Simulation summary

compound	symmetry	system	theory	remark	harmonic average of the effective mass of holes over crystal directions [mₑ]
Ba3B6Sn2O16	P-1	-	DFT-PBEsol	doubtful	4.831
PtPdSe2S2	-	nanosheet	DFT-PBE	-	0.887
HfSn2SiO8	Pmmm	-	DFT-PBEsol	-	2.007
triclinic Sn2SiGeO8	P1, No. 1	-	r2SCAN+D3(BJ)-ATM	doubtful	5.877